First-principles data

Mg₃HgPo₄ in I4̄2m, No. 121; r²SCAN+rVV10; mass density 6.26 g cm⁻³; formation energy ΔE_cp relative to the most competing phases 21 meV atom⁻¹; cohesive energy (E_coh) 2.54 eV atom⁻¹